Computed values

We ran DFT-LDA on Ga₅AlN₆ (space group Cm) and found that its calculated widest gap near the Fermi level is 2.396 eV and its calculated gap between filled and empty levels is 2.396 eV.
When a neutral vacancy on the phosphorus sublattice (site 1 of 3) in ordered AlP₀.₇₅As₀.₂₅ (space group Pm) (32-atom supercell) is calculated with r²SCAN, the calculated widest gap near the Fermi level is 0.912 eV and the calculated gap between filled and empty levels is 0.248 eV.
We ran HSEsol on a neutral vacancy on the oxygen sublattice (next to 1 Ge, 1 Si and 1 Ti) in ordered TiSi₀.₅Ge₀.₅O₄ (space group Immm) (36-atom supercell) and found that its calculated widest gap near the Fermi level is 1.860 eV and its calculated gap between filled and empty levels is 1.860 eV.
We ran GGA-PBE on tetragonal PbTiO₃ (space group P4mm) and found that its calculated widest gap near the Fermi level is 1.924 eV and its calculated gap between filled and empty levels is 1.924 eV.
When neutral copper at an interstitial site in CaF₂ (space group I4/mmm) (biaxially strained by +1% in the (001) plane, cell of 24 atoms) is calculated with HSE06+D3(BJ) (remark: doubtful), the calculated widest gap near the Fermi level is 2.939 eV. In experiments on undoped CaF2 (Fm-3m), the band gap is 11.8 eV.
When a substitutional boron impurity in 3R graphite (C) (B doping level: 3.12%) is calculated with rev-vdW-DF2, the calculated widest gap near the Fermi level is 0.256 eV and the calculated gap between filled and empty levels is 0.000 eV. Experimentally, undoped C (diamond, Fd-3m) has a band gap of 5.45 eV.
When a neutral vacancy on the oxygen sublattice (5-fold site) in SrBe₃O₄ (space group P-62c) (48-atom supercell) is calculated with GGA-PBE, the calculated widest gap near the Fermi level is 2.525 eV and the calculated gap between filled and empty levels is 1.720 eV.
We ran DFT-LDA on magnesium-site antimony (site 2 of 3) in Mg₅ZnO₆ (space group Cmmm) (site fraction 1/10) and found that its calculated widest gap near the Fermi level is 1.520 eV and its calculated gap between filled and empty levels is 0.000 eV.
We ran HSE on Hf substituting for V (site 2 of 2) in a sheet of V2MoO8 (1 in 6) (remark: doubtful) and found that its calculated widest gap near the Fermi level is 2.775 eV.
When SnC (space group P6₃mc) is calculated with HSE, the calculated widest gap near the Fermi level is 1.701 eV and the calculated gap between filled and empty levels is 1.701 eV.
When ZnNi₃O₄ (space group R-3m) is calculated with HSEsol (remark: doubtful: the step to a band edge, which was taken from another method's bands, may not hold here), the calculated widest gap near the Fermi level is 3.458 eV and the calculated gap between filled and empty levels is 3.458 eV.
When Sn3Ge2SiN8 (space group Pm) is calculated with PBEsol0, the calculated widest gap near the Fermi level is 3.090 eV and the calculated gap between filled and empty levels is 3.090 eV.